r2SCAN gives a (11-20)-oriented surface of cesium nitrate-II (outermost layer O, subsurface 2 O and Cs3N3O2, from the bulk band edges) an E_vac − E_CBM of 2.2 eV.

r2SCAN gives a (103)-oriented surface of Hg-1212 (Hg1212) (outermost layer half a layer of CaHg, subsurface CuO, from the bulk band edges) an E_vac − E_CBM of 3.0 eV.

HSE06 predicts that the (10-10) surface of Rb6HgSe4 [P63mc] (ending in 2 Rb over Se, from the bulk band edges) has an E_vac − E_CBM of 1.6 eV.

HSE06 predicts that a (010)-oriented surface of KH2PO2 (potassium hypophosphite) [C2/c] (outermost layer 2 H, subsurface K, from the bulk band edges) has an E_vac − E_CBM of 0.0 eV.

r2SCAN gives the (010) surface of K2S2O8 [P-1] (ending in O over K, from the bulk band edges) an E_vac − E_CBM of 2.7 eV.

HSE06 gives a (100)-oriented surface of MgMo2O7 (magnesium dimolybdate) [P21/c] (outermost layer O, subsurface O and Mo, from the bulk band edges) an E_vac − E_CBM of 5.3 eV.

r2SCAN predicts that a (010)-oriented surface of SnO2 (tin dioxide) [Pbcn] (outermost layer 2 O, subsurface 2 Sn, from the bulk band edges) has an E_vac − E_CBM of 5.7 eV. In experiments on SnO2 (P42/mnm), the electron affinity is 4.3 eV.

r2SCAN gives a (110)-oriented surface of CaO2 (calcium peroxide) [Pna21] (outermost layer O, subsurface O and CaO, from the bulk band edges) an E_vac − E_CBM of 1.0 eV.

HSE06 predicts that a (010)-oriented surface of orthorhombic calcium metagermanate perovskite (outermost layer O, subsurface Ge, from the bulk band edges) has an E_vac − E_CBM of 4.3 eV.

HSE06 predicts that a (01-12)-oriented surface of BaZnMo2O8 [P-3m1] (outermost layer 2 O, subsurface O, from the bulk band edges) has an E_vac − E_CBM of 3.0 eV.

HSE06 predicts that a (11-1)-oriented surface of C4H8Cl2NpO3 [C2/c] (outermost layer Cl (out of HCl), subsurface H, H (out of HCl) and H, from the bulk band edges) has an E_vac − E_CBM of 5.5 eV.

HSE06 gives the (100) surface of HgZn3Te4 [Pmn21] (ending in HgZnTe2 over Te, from the bulk band edges) an E_vac − E_CBM of 3.8 eV.

HSE06 predicts that the (101) surface of ZrO2 [P42/nmc] (ending in O over O and 2 Zr, from the bulk band edges) has an E_vac − E_CBM of 2.5 eV. Experimentally, ZrO2 (phase not stated) has an electron affinity of 2.5 eV.

r2SCAN+U predicts that a (001)-oriented surface of wolframite-type manganese molybdate (outermost layer O, subsurface O, from the bulk band edges) has an E_vac − E_CBM of 5.2 eV.

HSE06 predicts that a (210)-oriented surface of Sr3NF3 [Pm-3m] (outermost layer SrN (out of Sr2NF), subsurface SrF (out of SrF2) and Sr2NF, from the bulk band edges) has an E_vac − E_CBM of 0.2 eV.

r2SCAN+U predicts that a (101)-oriented surface of MgVF6 [P-1] (outermost layer F, subsurface 2 F, from the bulk band edges) has an E_vac − E_CBM of 6.4 eV.